DFT results

Formula	Space group	Case	Theory	Remark	Result
NH$_2$/NH-terminated amorphous Si$_3$N$_4$ (4.3 NH$_2$/nm², 4.3 NH/nm²)	-	reaction RuCpEt(CO)2 → Ru(C5H5)Et(CO)* + CO (RuCpEt(CO)2 = dicarbonyl(cyclopentadienyl)(ethyl)ruthenium), 1.16 nm² cell, gas at 10 Pa	transition-state theory on r²SCAN+rVV10	this method missed its lab check on sticking probabilities; an approximate top, which may be no true saddle; its edge-sharing tetrahedra may be unusually reactive; one patch of a glass that a learned potential made; the slab has a lower form; with estimated vibrations	log10 of the first-order pre-exponential factor for reaction of the adsorbed species in s⁻¹ at 250 °C 13.3; log10 of the first-order rate constant for reaction of the adsorbed species, in s⁻¹, at 250 °C -7.7
wurtzite ZnO	P63mc	interstitial H, charge +1, no free-carrier scattering, 1e20 defects/cm³, averaged over directions	HSE06 (partly with r²SCAN force constants) + T-matrix and Boltzmann transport	the same calculation in r2SCAN missed its lab check on dopants that give free carriers; the defect's scattering is probably a little low; rough, as an atom is too loosely held to be harmonic	k$_L$ (T = 300 K, boundary scattering length 20 nm) 8.88 W/m·K; k$_L$ (T = 300 K, boundary scattering length 100 nm) 15.2 W/m·K; k$_L$ (T = 300 K, boundary scattering length 1000 nm) 22.4 W/m·K
CsCl-type IrAl(110) with 7.9 N atoms per nm², deposited at random and annealed	-	mean of 2 samples, 101 Å² surface cell	PBEsol + Boltzmann transport	the same calculation in r2SCAN missed its lab check on pure metals; a wider cell would probably scatter more	surface diffuseness 1 − p (0 = fully specular) 0.551; dρ/d(1/t) per surface in the thick-film limit, averaged over transport directions 22.49 μΩ cm nm; thickness-normalised excess resistivity Δρ·d for one surface of a thick film, current in the [001] direction 19.06 μΩ cm nm; thickness-normalised excess resistivity Δρ·d for one surface of a thick film, current in the [1-10] direction 25.79 μΩ cm nm
isolated neutral F–W diatomic system	-	lowest electronic state found	scalar-relativistic r²SCAN	-	energy of the highest occupied orbital at an internuclear distance of 0.2 Å -3.87 eV; energy of the highest occupied orbital at an internuclear distance of 0.25 Å -3.97 eV; energy of the highest occupied orbital at an internuclear distance of 0.3 Å -3.62 eV; energy of the highest occupied orbital at an internuclear distance of 0.35 Å -3.04 eV; energy of the highest occupied orbital at an internuclear distance of 0.4 Å -2.86 eV; energy of the highest occupied orbital at an internuclear distance of 0.45 Å -3.03 eV
one W atom on substrate-free monolayer 1H-WS$_2$ with an isolated O_S point defect in the top S sublayer	-	-	rev-vdW-DF2 on r²SCAN+rVV10 geometries	not checked against measurements; assumes that the spin changes freely; a lower state that displaces an atom of the sheet isn't counted	penetration barrier through the sheet from the most stable site 3.81 eV
Ga$_2$O$_3$ with an amorphous structure	-	Ga atom (with a share of the trapped electrons; neighbours O at 1.86, 1.89 and 1.94 Å; nearest metal Ga at 2.41 Å; 3.6 Å from the defect) at an O vacancy holding one H (charge -1; as H on metal; the missing O was bonded to 4 Ga; nearest metals Ga at 1.9 Å, Ga at 2.1 Å, Ga at 2.2 Å, Ga at 2.3 Å and Ga at 3.2 Å)	DFT (r2SCAN)	such values missed their lab check; a learned potential made the glass; metals trap two of the electrons, and in HSE06 such forms are almost never as stable as charge +1	⁷¹Ga QCC (C_Q) 20.8 MHz; electric-field-gradient (EFG) asymmetry η 0.48
clean (10-10) surface of AlN	-	surface N atom (bonded to H and 3 Al; level with the adsorbate-free surface's top heavy atom) beside reacted EtOH (split into C2H5O (on Al) and H (on N)), coverage 1.08 per nm²	r²SCAN+rVV10	other products may be lower	N-H bond distance 1.02 Å; minimum bond distance r$_{min}$(N–Al) 1.87 Å; maximum N–Al bond length 1.92 Å
NbOsTe$_4$	Pmn2$_1$	r2SCAN structure, axes a < b < c	hybrid DFT (HSE06)	without dispersion, so weakly bound layers or chains may lie too far apart	ballistic conductance per unit area across the (111) plane 0.198 ×10¹⁵ S/m²
FSG (SiOF) with 7 at.% F (modeled as Si$_{36}$F$_8$O$_{68}$)	-	reaction Si-F + HCl → Si-Cl + HF of one molecule with one Si-F bond, at one 1.57 Å bond picked as typical, with the attacked Si bonded to 1 F and 3 O, and the leaving F to 1 Si, before the molecule comes	r²SCAN+rVV10	the glass is a bond-switching model	net atomic charge on the attacked Si (Bader) 3.28 e; net Bader charge on the departing F -0.84 e
monoclinic HfO$_2$	P2$_1$/c	Co replacing Hf (Co$_{Hf}$), charge -1, spin 2, about C1 symmetry, nucleus: O with 3 Hf at 2.12 to 2.22 Å and 1 Co at 2.17 Å, 2.17 Å from the atom with the most spin	DD-PBE0 on HSE06 geometries	-	¹⁷O A$_{iso}$ -9.83 MHz; A$_{dip}$(¹⁷O) (A∥ = A$_{iso}$ + 2A_dip) -3.75 MHz; ¹⁷O quadrupolar coupling constant C$_Q$ -1.33 MHz; site spin magnetisation (Voronoi-cell integration) 0.087 electrons
Cu$_2$O(100) with 5.6 bridging OH per 100 Å² (model for the native oxide on copper)	-	reaction Ru(C6H6)(chd) → C12H13Ru* + H* (by C-H scission, and then H2O leaves to the gas, taking the surface's OH with it; Ru(C6H6)(chd) = (benzene)(1,3-cyclohexadiene)ruthenium), 1.43 nm² cell, gas at 10 Pa	transition-state theory on r²SCAN+rVV10	not checked against measurements	Arrhenius activation energy of the gaseous product's desorption step, 250 °C 0.61 eV; log10(ν$_{des}$ / s⁻¹) of the gaseous product at 250 °C 15.6; log10 of the first-order rate constant for desorption of the gaseous product in s⁻¹ at 250 °C 9.7
hydroxylated m-ZrO$_2$(-111) with 4.5 × 10¹⁴ bridging OH/cm²	-	reaction MoO2Br2 → MoO2Br* + Br*, 1.33 nm² cell	r²SCAN+rVV10	this method missed its lab check on barriers; an approximate top, which may be no true saddle; an unconfirmed saddle; includes a rearrangement of the surface; the adsorbed molecule has a nearly broken bond	activation energy from the adsorbed state 0.07 eV
gas-phase dissociation Hf(NMe2)(OH)⁻ → Hf(OH)⁻ + NMe2	-	-	ωB97M-V//ωB97X-D3(BJ)	not checked against measurements; an electronic state is unsure	0 K dissociation energy 4.05 eV
organosilicate glass (SiCOH) with one methyl group to three Si (modelled as Si30C10O55H30)	-	reaction Si-CH3 + H2 → Si-H + CH4 of one molecule with one Si-CH3 bond, at one 1.83 Å bond picked as typical, with the attacked Si bonded to 3 O and 1 C, and the leaving C to 3 H and 1 Si at angles of 110°, 111° and 112° to the bond, at the transition state	r²SCAN+rVV10	the glass is a bond-switching model; other bonds change too	imaginary vibrational frequency with the remaining glass atoms frozen 1244 cm-1; Si–C distance (attacked atom to leaving atom) 2.14 Å; r(Si_attacked–H_mol) for the molecule's attacking atom 1.66 Å; d(H_attacking–H_transferred) 1.14 Å; C(leaving)–H(transferred) distance 1.35 Å
amorphous multicomponent oxide with In, Ga and Zn cations in a mole ratio of 1:1:2	-	O atom (bonded to 1 In, 1 Ga and 1 Zn at 1.89 to 2.03 Å), defect-free, quenched sample 4	r²SCAN with semicore states	such values missed their lab check; a learned potential made the glass	electric quadrupole coupling constant C_Q of the O-17 nucleus 4.23 MHz
the reaction 2 MoOF4(g) + 3/2 SiH4(g) → Mo(s) + MoO2F2(g) + 3/2 SiF4(g) + 3 H2(g)	-	-	ωB97M-V with measured sublimation enthalpies	this method missed its lab check	reaction enthalpy at 298 K -7.80 eV
wurtzite-structure GaN with 16.7% of its cation sites occupied by La	-	(0001) film at +3% biaxial strain, one quasi-random Ga40La8N48 cell, single domain	r²SCAN+rVV10	-	clamped-ion piezoelectric stress constant e33 -0.84 C m⁻²; ionic contribution to the piezoelectric coefficient e33 2.10 C m⁻²; clamped-ion C33 346 GPa
reaction Ti(CH3)* → Ti* + CH3* on Si-terminated TiSi(210) (axes b < c < a)	-	-	rev-vdW-DF2	this method missed its lab check	activation barrier relative to the adsorbed reactant 1.09 eV
gas-phase BH(OH)⁺ production via e⁻ + BH(OH)$_2$ → BH(OH)⁺ + OH + 2e⁻	-	-	r²SCAN-D4//ωB97X-D3(BJ)	not checked against measurements	reaction threshold energy from thermochemistry at 0 K 13.28 eV
CSi	F-43m	B on C's site at the intrinsic stacking fault on (111), charge -1	r²SCAN (VASP)	-	boron Bader net charge at the nearest site to the fault plane -2.6 e; distance from B on the site closest to the fault plane to its nearest Si neighbor 1.906 Å; B off-site displacement (site nearest the fault plane) 0.00 Å; Bader charge of B far from the fault -2.6 e; shortest B–Si bond length far from the fault 1.906 Å; off-center displacement of B far from the fault 0.00 Å
amorphous In-Ga-Zn oxide (In:Ga:Zn = 3:1:2)	-	O atom (bonded to 3 In and 1 Zn; 3.60 Å from the defect) at an O vacancy (charge 0; the missing O was bonded to 2 In and 1 Ga; nearest metals In at 1.7 Å, In at 1.9 Å, Ga at 2.3 Å, In at 3.3 Å and In at 3.7 Å)	HSE06 on r²SCAN geometries	such values missed their lab check; a learned potential made the glass; it may ionize in a larger cell	electric quadrupole coupling constant C_Q of the O-17 nucleus 3.76 MHz
reaction ZrCl$_2$Br(g) → ZrClBr(g) + Cl(g)	-	-	ωB97M-V//ωB97X-D3(BJ)	not checked against measurements	bond dissociation energy at 0 K 5.26 eV
wurtzite-structure AlN containing 4.17 at.% magnesium and 4.17 at.% zirconium relative to total cations	-	stress-free, one quasi-random Al44Mg2Zr2N48 cell	r²SCAN+rVV10	-	ECN of N 3.9; mean N bond length 1.901 Å
polar orthorhombic (Pca21) HfO2 with Cd on 3.12% of the cation sites and compensating vacancies on 1.56% of the O sites	-	stress-free, one quasi-random Hf31CdO63 cell, single domain, axis 1 the long one and 3 along the polarization as counted from fluorite	DFT-PBEsol	not checked against measurements	piezoelectric charge coefficient (d33) -1.7 pm/V; piezoelectric charge coefficient (d31) -2.2 pm/V; piezoelectric charge coefficient (d32) -2.2 pm/V; piezoelectric charge coefficient (d15) -2.1 pm/V; piezoelectric charge coefficient (d24) 7.4 pm/V; d$_{33,f}$ with in-plane substrate clamping, along c -3.15 pm/V